First-principles data

Compound & Space group & Theory & Formation energy [eV atom⁻¹] & observed \\
\hline
WNb3Se8 & Cm & r2SCAN+D4 & -0.9 & - \\
Sc5Ge2 & C2/c & r²SCAN & -0.6 & - \\
Bi3Sb & R3m & r2SCAN+D4 & 0.0 & - \\
Lu8Y7MoO32 & Cm & r²SCAN & -3.1 & - \\
MnWB2 & Amm2 & r²SCAN & -0.4 & - \\
TiHf2N2 & C2/m & r²SCAN & -1.6 & - \\
InPd5Si & P4/mmm & r²SCAN & -0.6 & - \\
titanyl sulfate (TiO(SO4)) & Pnma & r²SCAN & -2.2 & TiO(SO4) (phase not stated): formation enthalpy = -1637 kJ/mol, or -2.4238 eV/atom (298 K) \\
monoclinic MoY2O6 & - & r2SCAN+U & -3.2 & - \\
Hf44ScB90 & Cmmm & r²SCAN & -1.1 & - \\
CuAu-type silver indium sulfide & - & r2SCAN+rVV10 & -0.5 & - \\
L12 Pt3Ge & - & r²SCAN & -0.2 & - \\
Ba6SrZr(BO3)6 & R-3 & r²SCAN & -3.1 & - \\
calcium thiocyanate (Ca(SCN)2) & C2/c & r2SCAN+rVV10 & -0.5 & - \\
AgCu7P16 & P1 & r²SCAN & -0.1 & - \\
ordered RhIn0.75Ga0.25 & P4/mmm & r²SCAN & -0.6 & - \\
Li2Sn2Se3 & P21/c & r2SCAN+rVV10 & -0.8 & - \\
C40 tantalum digermanide & - & PBEsol & -0.3 & - \\
ZrCu4Te4 & I-42m & r²SCAN & -0.4 & - \\
Bi2SnHg & Pmmn & r2SCAN+rVV10 & 0.1 & - \\
Bi2ErO4Cl & P4/mmm & r²SCAN & -2.3 & - \\
In4Hf3 & P4/mbm & r²SCAN & -0.1 & - \\
ReZrSi & P-62m & r²SCAN & -0.8 & - \\
Ti5Te & C2/m & r²SCAN & -0.2 & - \\
AuY3 & Pnma & PBEsol & -0.5 & - \\
MgCoSi2 & Cmcm & r²SCAN & -0.2 & - \\
ZrCuCsS3 & Cmcm & r2SCAN+rVV10 & -1.5 & - \\
ScMg6LiO8 & P4/mmm & r²SCAN & -3.0 & - \\
NaRbS2O7 & P-1 & r²SCAN & -1.8 & - \\
GaCdCa & Pnma & r2SCAN+rVV10 & -0.5 & - \\
InZn2NaTe4 & I-42m & r2SCAN+rVV10 & -0.6 & - \\
La12Ga20O47Se & P1 & HSE06 & -2.6 & - \\